Within ωB97M-V//r²SCAN+rVV10, GeH4 adsorbed on amorphous SiO2 after drying, with exposed, strained Si and a free OH coverage of 1.4 per nm² (in-plane cell area 1.45 nm²) (remark: not checked against measurements; one patch of a glass that a learned potential made; the slab has a lower form) is found to have an E_ads of the molecule (negative = bound) of -0.35 eV.

An O atom (bonded to 1 In and 2 Ga; 3.23 Å from the defect) at an O vacancy (charge 0; the missing O was bonded to 1 Ga and 2 Zn; nearest metals Ga at 1.5 Å, Zn at 1.7 Å, Zn at 1.9 Å, Ga at 2.7 Å and Ga at 2.7 Å) in InGaZnO4 quenched into the amorphous state at 270 K ps⁻¹ was studied in r²SCAN (remark: such values missed their lab check; a learned potential made the glass; includes a lasting rearrangement of the glass), where its NQCC C_Q for ¹⁷O equals 3.28 MHz and its EFG asymmetry parameter η equals 0.66.